Calculated properties

formula; system; functional; remark; stable charge across the gap of Si0.75Ge0.25 [e]
regular Si atom (as a self-trapping site) near the interface of HfO2/SiO2 on Si0.75Ge0.25(001) strained to Si; 0.9 Å into the amorphous SiO2 from interface 3, the second interface of SiO2 with HfO2, at a site bonded to 4 O; DFT-r2SCAN; "one site in one model; shallow levels aren't counted"; 0.00